Computed values

Within a collision-limit estimate on ωB97M-V//PBE0-D3(BJ), the gas-phase reaction [Ga(CF3)3]2 → 2 Ga(CF3)3 (remark: not checked against measurements; the dimer is a loose pair) is found to have a log10 of an upper bound on the high-pressure rate constant in s⁻¹ (200 °C) of 10.1, a log10 of an upper bound on the high-pressure rate constant in s⁻¹ (300 °C) of 11.8 and a log10 of an upper bound on the high-pressure rate constant in s⁻¹ (400 °C) of 13.0.
Within a collision-limit estimate on r²SCAN-D4//PBE0-D3(BJ), the gas-phase reaction In(dmp)3 → In(dmp)2 + dmp (dmp: 3-dimethylaminopropyl) (remark: not checked against measurements) is found to have a log10 of an upper bound on the high-pressure rate constant in s⁻¹ (200 °C) of -4.2, a log10 of an upper bound on the high-pressure rate constant in s⁻¹ (300 °C) of 0.5 and a log10 of an upper bound on the high-pressure rate constant in s⁻¹ (400 °C) of 3.7.
the gas-phase reaction Ti(NMe2) → Ti + NMe2 was studied in a collision-limit estimate on ωB97M(2)//PBE0-D3(BJ) (remark: not checked against measurements; a ground state's spin is unsure), where its log10 of an upper bound on the high-pressure rate constant in s⁻¹ (200 °C) equals -13.3, its log10 of an upper bound on the high-pressure rate constant in s⁻¹ (300 °C) equals -8.0 and its log10 of an upper bound on the high-pressure rate constant in s⁻¹ (400 °C) equals -4.4.
Within a collision-limit estimate on r²SCAN-D4//PBE0-D3(BJ), the gas-phase reaction MoO2Cl2(py) → MoO2Cl2 + pyridine (py: pyridine) (remark: not checked against measurements) is found to have a log10 of an upper bound on the high-pressure rate constant in s⁻¹ (200 °C) of 10.3, a log10 of an upper bound on the high-pressure rate constant in s⁻¹ (300 °C) of 11.7 and a log10 of an upper bound on the high-pressure rate constant in s⁻¹ (400 °C) of 12.8.
Within a collision-limit estimate on CCSD(T)//PBE0-D3(BJ), the gas-phase reaction CaBr2 → CaBr + Br (remark: not checked against measurements) is found to have a log10 of an upper bound on the high-pressure rate constant in s⁻¹ (200 °C) of -30.4, a log10 of an upper bound on the high-pressure rate constant in s⁻¹ (300 °C) of -22.2 and a log10 of an upper bound on the high-pressure rate constant in s⁻¹ (400 °C) of -16.5.
the gas-phase reaction GeCl(NH2)3 → GeCl(NH2)2 + NH2 was studied in a collision-limit estimate on PBE0-D3(BJ) (remark: not checked against measurements), where its log10 of an upper bound on the high-pressure rate constant in s⁻¹ (200 °C) equals -19.6, its log10 of an upper bound on the high-pressure rate constant in s⁻¹ (300 °C) equals -12.9 and its log10 of an upper bound on the high-pressure rate constant in s⁻¹ (400 °C) equals -8.2.
Within a collision-limit estimate on ωB97M(2)//PBE0-D3(BJ), the gas-phase reaction Cu(nacnac)(C2Me2) → Cu(nacnac) + butyne (C2Me2: 2-butyne, butyne: 2-butyne, nacnac: N,N'-dimethyl-2,4-pentanediiminato) (remark: not checked against measurements) is found to have a log10 of an upper bound on the high-pressure rate constant in s⁻¹ (200 °C) of 4.5, a log10 of an upper bound on the high-pressure rate constant in s⁻¹ (300 °C) of 6.9 and a log10 of an upper bound on the high-pressure rate constant in s⁻¹ (400 °C) of 8.7.
the gas-phase reaction SnCl(OH)3 → SnCl(OH)2 + OH was studied in a collision-limit estimate on CCSD(T)//PBE0-D3(BJ) (remark: not checked against measurements), where its log10 of an upper bound on the high-pressure rate constant in s⁻¹ (200 °C) equals -23.2, its log10 of an upper bound on the high-pressure rate constant in s⁻¹ (300 °C) equals -16.1 and its log10 of an upper bound on the high-pressure rate constant in s⁻¹ (400 °C) equals -11.2.
the gas-phase reaction BH2(nPr) → BH2 + nPr was studied in a collision-limit estimate on PBE0-D3(BJ) (remark: not checked against measurements), where its log10 of an upper bound on the high-pressure rate constant in s⁻¹ (200 °C) equals -27.5, its log10 of an upper bound on the high-pressure rate constant in s⁻¹ (300 °C) equals -19.4 and its log10 of an upper bound on the high-pressure rate constant in s⁻¹ (400 °C) equals -13.8.
Within a collision-limit estimate on CCSD(T)//PBE0-D3(BJ), the gas-phase reaction SiMe3(CF3) → SiMe3 + CF3 (remark: not checked against measurements) is found to have a log10 of an upper bound on the high-pressure rate constant in s⁻¹ (200 °C) of -23.6, a log10 of an upper bound on the high-pressure rate constant in s⁻¹ (300 °C) of -16.1 and a log10 of an upper bound on the high-pressure rate constant in s⁻¹ (400 °C) of -10.9.
Within a collision-limit estimate on PBE0-D3(BJ), the gas-phase reaction Ca(dmp)2 → Ca(dmp) + dmp (dmp: 3-dimethylaminopropyl) (remark: not checked against measurements) is found to have a log10 of an upper bound on the high-pressure rate constant in s⁻¹ (200 °C) of -8.1, a log10 of an upper bound on the high-pressure rate constant in s⁻¹ (300 °C) of -3.0 and a log10 of an upper bound on the high-pressure rate constant in s⁻¹ (400 °C) of 0.5.
Within a collision-limit estimate on PBE0-D3(BJ), the gas-phase reaction AlF3(C2H4) → AlF3 + C2H4 (remark: not checked against measurements) is found to have a log10 of an upper bound on the high-pressure rate constant in s⁻¹ (200 °C) of 8.8, a log10 of an upper bound on the high-pressure rate constant in s⁻¹ (300 °C) of 10.1 and a log10 of an upper bound on the high-pressure rate constant in s⁻¹ (400 °C) of 11.0.
Within a collision-limit estimate on ωB97M-V//PBE0-D3(BJ), the gas-phase reaction CoCp(CO)(OH2) → CoCp(CO) + H2O (remark: not checked against measurements; a ground state's spin is unsure) is found to have a log10 of an upper bound on the high-pressure rate constant in s⁻¹ (200 °C) of 12.8.
Within a collision-limit estimate on r²SCAN-D4//PBE0-D3(BJ), the gas-phase reaction GeMe3(CH2tBu) → GeMe3 + CH2tBu (remark: not checked against measurements) is found to have a log10 of an upper bound on the high-pressure rate constant in s⁻¹ (200 °C) of -12.1, a log10 of an upper bound on the high-pressure rate constant in s⁻¹ (300 °C) of -6.4 and a log10 of an upper bound on the high-pressure rate constant in s⁻¹ (400 °C) of -2.5.
Within a collision-limit estimate on CCSD(T)//PBE0-D3(BJ), the gas-phase reaction SnCl2(NHMe2) → SnCl2 + HNMe2 (remark: not checked against measurements) is found to have a log10 of an upper bound on the high-pressure rate constant in s⁻¹ (200 °C) of 6.0, a log10 of an upper bound on the high-pressure rate constant in s⁻¹ (300 °C) of 8.1 and a log10 of an upper bound on the high-pressure rate constant in s⁻¹ (400 °C) of 9.7.
the gas-phase reaction In(MeCp)3 → In(MeCp)2 + MeCp was studied in a collision-limit estimate on CCSD(T)//PBE0-D3(BJ) (remark: not checked against measurements; a species has a lower, rearranged form), where its log10 of an upper bound on the high-pressure rate constant in s⁻¹ (200 °C) equals -1.2, its log10 of an upper bound on the high-pressure rate constant in s⁻¹ (300 °C) equals 2.8 and its log10 of an upper bound on the high-pressure rate constant in s⁻¹ (400 °C) equals 5.6.
Within a collision-limit estimate on r²SCAN-D4//PBE0-D3(BJ), the gas-phase reaction Ba(iPr-fmd)2 → Ba(iPr-fmd) + iPr-fmd (iPr-fmd: N,N'-diisopropylformamidinato) (remark: not checked against measurements) is found to have a log10 of an upper bound on the high-pressure rate constant in s⁻¹ (200 °C) of -21.4, a log10 of an upper bound on the high-pressure rate constant in s⁻¹ (300 °C) of -13.9 and a log10 of an upper bound on the high-pressure rate constant in s⁻¹ (400 °C) of -8.7.
Within a collision-limit estimate on PBE0-D3(BJ), the gas-phase reaction ZnH(SiMe3) → ZnH + SiMe3 (remark: not checked against measurements) is found to have a log10 of an upper bound on the high-pressure rate constant in s⁻¹ (200 °C) of -11.6, a log10 of an upper bound on the high-pressure rate constant in s⁻¹ (300 °C) of -6.5 and a log10 of an upper bound on the high-pressure rate constant in s⁻¹ (400 °C) of -2.9.
Within a collision-limit estimate on CCSD(T)//PBE0-D3(BJ), the gas-phase reaction AuMe3(thf) → AuMe3 + THF (thf: tetrahydrofuran) (remark: not checked against measurements) is found to have a log10 of an upper bound on the high-pressure rate constant in s⁻¹ (200 °C) of 9.7, a log10 of an upper bound on the high-pressure rate constant in s⁻¹ (300 °C) of 11.3 and a log10 of an upper bound on the high-pressure rate constant in s⁻¹ (400 °C) of 12.3.
the gas-phase reaction [LuBr3]2 → 2 LuBr3 was studied in a collision-limit estimate on CCSD(T)//PBE0-D3(BJ) (remark: not checked against measurements), where its log10 of an upper bound on the high-pressure rate constant in s⁻¹ (200 °C) equals -5.4, its log10 of an upper bound on the high-pressure rate constant in s⁻¹ (300 °C) equals -1.1 and its log10 of an upper bound on the high-pressure rate constant in s⁻¹ (400 °C) equals 1.9.
Within a collision-limit estimate on PBE0-D3(BJ), the gas-phase reaction HfCl4(NCMe) → HfCl4 + MeCN (NCMe: acetonitrile) (remark: not checked against measurements) is found to have a log10 of an upper bound on the high-pressure rate constant in s⁻¹ (200 °C) of 9.7, a log10 of an upper bound on the high-pressure rate constant in s⁻¹ (300 °C) of 11.0 and a log10 of an upper bound on the high-pressure rate constant in s⁻¹ (400 °C) of 11.9.
the gas-phase reaction Ti(iPr)Cl3 → TiCl3 + iPr was studied in a collision-limit estimate on PBE0-D3(BJ) (remark: not checked against measurements), where its log10 of an upper bound on the high-pressure rate constant in s⁻¹ (200 °C) equals -1.4, its log10 of an upper bound on the high-pressure rate constant in s⁻¹ (300 °C) equals 2.2 and its log10 of an upper bound on the high-pressure rate constant in s⁻¹ (400 °C) equals 4.7.
the gas-phase reaction Si2Cl6 → SiCl3 + SiCl3 was studied in a collision-limit estimate on ωB97M(2)//PBE0-D3(BJ) (remark: not checked against measurements), where its log10 of an upper bound on the high-pressure rate constant in s⁻¹ (200 °C) equals -16.1, its log10 of an upper bound on the high-pressure rate constant in s⁻¹ (300 °C) equals -9.8 and its log10 of an upper bound on the high-pressure rate constant in s⁻¹ (400 °C) equals -5.4.
Within a collision-limit estimate on ωB97M-V//PBE0-D3(BJ), the gas-phase reaction Ti(MeCp)Et3 → Ti(MeCp)Et2 + Et (remark: not checked against measurements) is found to have a log10 of an upper bound on the high-pressure rate constant in s⁻¹ (200 °C) of -3.0, a log10 of an upper bound on the high-pressure rate constant in s⁻¹ (300 °C) of 0.9 and a log10 of an upper bound on the high-pressure rate constant in s⁻¹ (400 °C) of 3.7.